First-principles data

At the r²SCAN level, the (001) facet of MnP-type iridium monosilicide (Pnma) shows a surface energy γ of 2.35 J/m².

At the r²SCAN level, hydrogen in an interstitial position (H_i) in Pt3PbSn5 (C2/c) shows an interstitial hydrogen binding energy of -0.81 eV, a V(host + one H atom) − V(host) of 10.8 Å³ and a change in total magnetic moment of the cell on adding one H atom of 0.00 μ_B.

According to r²SCAN, the (0001) facet of C40 tantalum digermanide has a work function Φ of 4.43 eV.

At the r2SCAN+rVV10 level, the (103) facet of La32NTe23 (I-4) shows a surface energy γ of 0.93 J/m².